Calculated properties

## AcCsSSe(11-20) surface (space group R3m, no. 160), 4.5 Å thick film
DFT-PBEsol results
specific surface energy: 0.47 J m-2

## Ga2Y4N(001) surface (space group I4/mmm, no. 139), 14.8 Å thick film
r2SCAN+D3(BJ)+SOC results
remark: doubtful: it includes the strain energy of another functional's geometry
specific surface energy: 0.92 J m-2

## Cs2Rb2OAt2 (space group I4/mmm), (100) surface, 14.2 Å film
DFT-PBEsol results
specific surface energy: 0.16 J m-2

## Al2Cu3Ag(11-20) surface (space group P3m1, no. 156), 6.9 Å thick film
DFT-PBEsol results
specific surface energy: 1.29 J m-2

## Pb2Tl2Se3(110) surface (space group C2/m, no. 12), 8.2 Å thick film
DFT-HSE06 results
specific surface energy: 0.21 J m-2

## AgScFr2Cl6(110) surface (space group Fm-3m, no. 225), 7.3 Å thick film
DFT-HSE06 results
specific surface energy: 0.16 J m-2

## CoHfSi(100) surface (space group P4/nmm, no. 129), 11.1 Å thick film
BEEF-vdW results
remark: doubtful: it includes the strain energy of another functional's geometry
specific surface energy: 2.58 J m-2

## In2AuLa3Mg3(10-10) surface (space group P-62m, no. 189), 19.9 Å thick film
HSE03 results
remark: doubtful: it includes the strain energy of another functional's geometry
specific surface energy: 1.05 J m-2

## LuFrSe2(11-20) surface (space group R-3m, no. 166), 6.2 Å thick film
PET-MAD-S 1.6+D3(BJ) (machine-learned potential) results
specific surface energy: 0.65 J m-2

## Bi3In2Ca2(100) surface (space group C2/m, no. 12), 8.1 Å thick film
PET-OMAD-S (machine-learned potential) results
remark: doubtful
specific surface energy: 0.50 J m-2

## BaKSb(11-20) surface (space group P63/mmc, no. 194), 11.9 Å thick film
DFT-PBEsol results
specific surface energy: 0.44 J m-2

## SnPtRuSc(100) surface (space group I-4m2, no. 119), 10.7 Å thick film
r2SCAN+SOC results
specific surface energy: 1.69 J m-2